When intermetallic Ni3Pt (space group P6_3/mmc, #194) is calculated with DFT (r2SCAN), the N(EF) is 0.91 per eV per atom.
When AlTeI (space group C2/m, #12) is calculated with r2SCAN+rVV10, the conduction-band effective mass is 0.36 m_e.